HSE06 + SOC run on Al4CdSb4S (space group R3m) finished: undoped Seebeck coefficient with scattering by density of states (600 K) = -673 μV/K, undoped Seebeck coefficient with scattering by density of states (900 K) = -468 μV/K
r2SCAN + SOC run on TiBaN2 (space group P4/nmm) (remark: The undoped crystal's own electrons and holes change the coefficient by 10 μV/K or more up to 10¹⁸ per cm³ at 900 K, and the second set's often at heavier doping and lower temperature too. Those values hang on the gap, and on giving electrons and holes the same relaxation time. r2SCAN usually makes a gap too narrow. HSE06 gives these bands a gap of 1.74 eV) finished: undoped Seebeck coefficient with scattering by density of states (600 K) = -823 μV/K, undoped Seebeck coefficient with scattering by density of states (900 K) = -555 μV/K
r2SCAN + SOC run on InSbTe3 (space group R3m) (remark: The undoped crystal's own electrons and holes change the coefficient by 10 μV/K or more up to 10¹⁹ per cm³ at 300 K, up to 10²⁰ at 600 K and up to 10²⁰ at 900 K, and the second set's often at heavier doping and lower temperature too. Those values, of which some even have their sign reversed, hang on the overlap, and on giving electrons and holes the same relaxation time. r2SCAN can close a real gap. HSE06 gives these bands a gap of 0.12 eV) finished: undoped Seebeck coefficient with scattering by density of states (300 K) = 34 μV/K, undoped Seebeck coefficient with scattering by density of states (600 K) = 27 μV/K, undoped Seebeck coefficient with scattering by density of states (900 K) = 11 μV/K
r2SCAN + SOC run on low-temperature argyrodite Li6AsS5I finished: undoped Seebeck coefficient with scattering by density of states (900 K) = -928 μV/K
HSE06 + SOC run on AuCu3S2 (space group P1) finished: undoped Seebeck coefficient with scattering by density of states (600 K) = -115 μV/K, undoped Seebeck coefficient with scattering by density of states (900 K) = -117 μV/K
HSE06 + SOC run on BaSbSe2F (space group P-1) finished: undoped Seebeck coefficient with scattering by density of states (900 K) = -989 μV/K
r2SCAN + SOC run on θ-TaN (space group P-6m2) (remark: The undoped crystal's own electrons and holes change the coefficient by 10 μV/K or more up to 10¹⁹ per cm³ at 300 K, up to 10²⁰ at 600 K and up to 10²⁰ at 900 K, and the second set's often at heavier doping and lower temperature too. Those values hang on the overlap, and on giving electrons and holes the same relaxation time. r2SCAN can close a real gap. HSE06 gives these bands no gap) finished: undoped Seebeck coefficient with scattering by density of states (300 K) = 60 μV/K, undoped Seebeck coefficient with scattering by density of states (600 K) = 52 μV/K, undoped Seebeck coefficient with scattering by density of states (900 K) = 48 μV/K
r2SCAN + SOC run on CuCd2InS4 (space group I-42m) (remark: The undoped crystal's own electrons and holes change the coefficient by 10 μV/K or more up to 10¹⁸ per cm³ at 600 K and up to 10¹⁹ at 900 K, and the second set's often at heavier doping and lower temperature too. Those values, of which some even have their sign reversed, hang on the gap, and on giving electrons and holes the same relaxation time. r2SCAN usually makes a gap too narrow. HSE06 gives these bands a gap of 1.47 eV) finished: undoped Seebeck coefficient with scattering by density of states (600 K) = -452 μV/K, undoped Seebeck coefficient with scattering by density of states (900 K) = -279 μV/K
HSE06 + SOC run on CuGa2AsTe2 (space group I-4m2) finished: undoped Seebeck coefficient with scattering by density of states (600 K) = -622 μV/K, undoped Seebeck coefficient with scattering by density of states (900 K) = -404 μV/K
HSE06 + SOC run on 3R-InSe finished: undoped Seebeck coefficient with scattering by density of states (600 K) = -916 μV/K, undoped Seebeck coefficient with scattering by density of states (900 K) = -623 μV/K
HSE06 + SOC run on ScH3 (space group Fm-3m) finished: undoped Seebeck coefficient with scattering by density of states (300 K) = 46 μV/K, undoped Seebeck coefficient with scattering by density of states (600 K) = 109 μV/K, undoped Seebeck coefficient with scattering by density of states (900 K) = 116 μV/K
HSE06 + SOC run on Cd4SeS3 (space group R3m) finished: undoped Seebeck coefficient with scattering by density of states (900 K) = -900 μV/K